Calculated properties

antipolar orthorhombic (Pbca) Hf0.5Zr0.5O2 with Si on 6.25% of the cation sites, clamped to the polar phase's (111) plane at +1% biaxial strain, in its own lowest orientation, one quasi-random Hf15Zr15Si2O64 cell by DFT-r2SCAN (remark: not checked against measurements; the monoclinic phase is strongly distorted) -> energy relative to the monoclinic film 15.8 meV per formula unit